DFT results

HSEsol predicts that a sheet of Al5GaSe3S3 (remark: doubtful: it includes the strain energy of another functional's geometry) has an energy of mixing from Ga2SeS and Al2SeS as such sheets of 3.935 meV/atom.